crystal & space group & functional & remark & net magnetic moment [μB/atom] \\
\hline
orthorhombic Cs$_2$NaLaSb$_2$ & Ibam, no. 72 & r²SCAN & - & 0.00 \\
orthorhombic Li$_5$O$_3$(O$_2$)$_4$ & Imm2, no. 44 & r²SCAN & the magnetic order is undecided & 0.31 \\
tetragonal SrZnBr$_4$ & I4$_1$/amd, no. 141 & r²SCAN+rVV10 & - & 0.00 \\
cubic Cs$_2$KRhF$_6$ & Fm$\bar{3}$m, no. 225 & r²SCAN+rVV10 & - & 0.00 \\
Sr2MgBr6 & R-3 & HSE06+D3 & - & 0.00 \\
Mn2SbN3 & Cmc21 & r²SCAN & - & 0.00 \\
Cs2SbICl6 & Fm-3m & r²SCAN+rVV10 & - & 0.00 \\
tetragonal Zr$_3$Cr$_4$Ge$_4$ & I4/mmm, no. 139 & PBEsol & - & 0.00 \\
BaCuSe2 & Cmce & r²SCAN & - & 0.00 \\
monoclinic dichromium pentoxide & C2/c, no. 15 & r²SCAN+U & - & 0.00 \\
trigonal Be$_{11}$SiB$_2$C$_4$ & P3m1, no. 156 & r²SCAN+rVV10 & - & 0.00 \\
La2ZrTiSb2 & P-4m2 & r²SCAN & - & 0.13 \\
rhombohedral Li$_2$CoSi$_3$ & R$\bar{3}$m, no. 166 & r²SCAN & - & 0.00 \\
TlLaCu2O4 & P4/mmm & r²SCAN+rVV10 & - & 0.00 \\
RbRu2GeAs & I4mm & r²SCAN & - & 0.00 \\
monoclinic As$_2$Te$_{11}$Cl$_4$ & C2, no. 5 & r²SCAN+D4 & - & 0.00 \\
TlHgCl3 & Pnma & r²SCAN+rVV10 & - & 0.00 \\
Ba3Ho4O9 & R32 & PBE & 4f moments left out & 0.00 \\
rhombohedral K$_2$FeIO$_6$ & R$\bar{3}$m, no. 166 & r²SCAN+U & - & 0.00 \\
LiCrO3 & Pnma & r²SCAN+U & - & 0.20 \\
monoclinic V$_3$F$_7$ & C2/c, no. 15 & r²SCAN+rVV10 & - & 0.00 \\
rhombohedral GdMg$_6$ & R$\bar{3}$m, no. 166 & PBE & - & 0.00 \\
NH4HPCl3 & P-1 & r²SCAN+D4 & - & 0.00 \\
tetragonal manganese(II) phosphide & P4$_2$/nmc, no. 137 & r²SCAN & - & 0.00 \\
triclinic Co$_3$O(PO$_4$)$_2$(OH) & P1, no. 1 & r²SCAN+U & - & 0.00 \\
monoclinic Li$_4$CrMn$_2$P$_3$ & P2$_1$/m, no. 11 & r²SCAN & - & 0.00 \\
Sc2Ni2GeTe & P-4m2 & r²SCAN & - & 0.00 \\
hexagonal KLi$_2$Bi & P6$_3$/mmc, no. 194 & r²SCAN+rVV10 & - & 0.00 \\
trigonal ThMg$_2$C$_2$ & P$\bar{3}$m1, no. 164 & r²SCAN & - & 0.00 \\
V2NiBeC2 & P-4m2 & r²SCAN+rVV10 & - & 0.00 \\
monoclinic silver monoxide & P2$_1$/c, no. 14 & r²SCANh & - & 0.00 \\
orthorhombic Fe$_2$H & Pnnm, no. 58 & PBE & - & 0.00 \\